Computed values

CuAu₂Sc₃ (P-3m1, trigonal), substitutional Hf on the Sc site (next to 4 Au and 4 Cu), dopant: Hf, 16.7%; rSCAN; density of states within about 0.4 eV of the Fermi level: 0.741 states/eV per atom
AlFe₂Si(110) slab (P4/mmm, tetragonal), slab thickness = 7.9 Å; MGGAC; calculated band gap: 0.00 eV
VCsCl₆(110) slab (F-43m, cubic), slab thickness = 10.6 Å; GW (G0W0@r2SCAN); calculated band gap: 3.97 eV
VSn (I4/mmm); DFT (LDA); density of states within about 0.2 eV of the Fermi level: 0.804 states/eV per atom; mean Fermi velocity: 2.905 10⁵ m/s
Bi₂ZnO₄(010) slab (C2/m, monoclinic), slab thickness = 6.8 Å; BEEF-vdW (remark: doubtful: it includes the strain energy of another functional's geometry); surface energy: 0.54 J/m2
SrMgAg (P4/nmm), (100) surface, 4.5 Å film; DFT-PBEsol; density of states within about 0.2 eV of the Fermi level: 0.590 states/eV per atom
ScLa₂Ge₂, (100)-oriented slab, ≈8-Å-thick layer with the outermost La substituted by Ce, indices in the ordered crystal's lattice basis; r2SCAN+SOC; density of states within about 0.2 eV of the Fermi level: 0.672 states/eV per atom; largest spin moment on one atom: 1.190 μB; largest orbital moment on one atom, in size: 0.228 μB
InZr₂(001) slab (C2/m, monoclinic), slab thickness = 13.8 Å; SOGGA (remark: doubtful: it includes the strain energy of another functional's geometry); surface energy: 1.69 J/m2
AuCuRb₂Cl₂Br₄(100) slab (I4/mmm, tetragonal), slab thickness = 7.4 Å; DFT-PBEsol; ionization energy: 6.18 eV
Pd5Ag2Bi (C2/m), neutral Ag vacancy, 32-atom cell, from the pure elements; DFT-PBEsol; formation energy: 1.49 eV
CuMgP(11-20) slab (P6₃mc, hexagonal), slab thickness = 11.8 Å; rev-vdW-DF2 (remark: doubtful: the cells may differ in a second way, such as a distortion that only some of them made, so their differences needn't come from the stated change); calculated smallest direct gap: 0.697 eV
PtRh₅Cr₆(001) slab (Immm, orthorhombic), slab thickness = 11.2 Å; DFT (LDA) (remark: doubtful); calculated band gap: 0.00 eV
CrScO₄ (I4₁/amd, tetragonal); MACE-MPA-0 (machine-learned potential) (remark: without LO-TO splitting); highest zone-center phonon frequency: 828 cm-1
Ga₃Sr₃Si₂SbO₁₄ (P321, trigonal), substitutional Cd on the Ga site, dopant: Cd, 16.7%; r2SCAN+D4; net spin moment of the cell: 1 μB; largest spin moment on one atom: 0.222 μB
W₂Ta₂S₇Se (Cm, monoclinic), substitutional As on the S site (site 7 of 7), 1 in every 21 substituted; r2SCAN+D3(BJ); density of states within about 0.4 eV of the Fermi level: 0.319 states/eV per atom
In₂TeSe (P-3m1, trigonal), isolated sheet, 2-layer; HSE12s; calculated smallest direct gap: 1.663 eV
Ta2Co2AlSb (I-42d); optPBE-vdW; hole mass (harmonic mean over directions): 0.586 m_e
YSc2N3 (Pmmn), (100) surface, 9.7 Å film; optB88-vdW (remark: doubtful: it includes the strain energy of another functional's geometry); surface energy: 2.61 J/m2
YMg₅(10-10) slab (R32, rhombohedral), slab thickness = 4.8 Å; DFT-PBEsol; mean distance to the nearest neighbour: 3.031 Å; distance between the film's outermost nuclei: 4.786 Å; shortest distance between two atoms: 2.969 Å
Zn₃K₂O₄ (C2/c, monoclinic), substitutional S on the O site (site 1 of 2), 1 in every 16 substituted; DFT-PBEsol; substitution energy: 1.24 eV
HfCu₂S₂Se(001) slab (C2/m, monoclinic), slab thickness = 13.3 Å; DFT-PBEsol; surface energy: 0.45 J/m2
NbW2 (Cmmm), (100) surface, 9.6 Å film; DFT-r2SCAN; work function: 4.21 eV
Co₄RbKSe₄ (Cmmm, orthorhombic); DFT-HSE06; density of states within about 0.4 eV of the Fermi level: 0.149 states/eV per atom; spin polarisation near the Fermi level: -99.92 %; largest spin moment on one atom: 2.355 μB
calcium nitride(11-20) slab (P-3m1, trigonal), slab thickness = 5.8 Å; DFT-PBEsol; surface energy: 1.25 J/m2
Co6PtNi2Al3 (P-1), Fe substituting for Ni, 1 in 4; DFT-PBEsol; density of states within about 0.4 eV of the Fermi level: 1.112 states/eV per atom; spin polarisation near the Fermi level: -46.60 %; net spin moment of the cell: 17.75 μB; largest spin moment on one atom: 2.541 μB
LaCaPTe (R3m, rhombohedral); mBEEF; mean electron effective mass: 0.44 m_e
BiNiLa (P6₃/mmc, hexagonal), substitutional In on the Bi site, 1 in every 12 substituted; DFT-r2SCAN; substitution energy: 1.09 eV
Mg2CuAlSe4 (I-42m), Zn substituting for Mg, 1 in 8; DFT-HSE06 (remark: doubtful: it includes the strain energy of another functional's geometry); substitution energy: 1.08 eV
Fr₄OCl₂, (100)-oriented slab, ≈14-Å-thick layer with the outermost Fr substituted by Cs, indices in the ordered crystal's lattice basis; optPBE-vdW; ionization energy: 2.39 eV
hcp calcium(0001) slab, slab thickness = 12.8 Å; DFT-PBEsol; calculated band gap: 0.00 eV; vs measured: bulk Ca (fcc, Fm-3m): band gap 0 eV (a metal, no gap)
BaSiF6 (Fm-3m), neutral F vacancy, 32-atom cell; DFT-PBEsol; calculated widest gap near the Fermi level: 4.841 eV; calculated gap between filled and empty levels: 1.031 eV
GaCu₂Zr(10-10) slab (P6₃/mmc, hexagonal), slab thickness = 3.6 Å; DFT-PBEsol; work function: 3.83 eV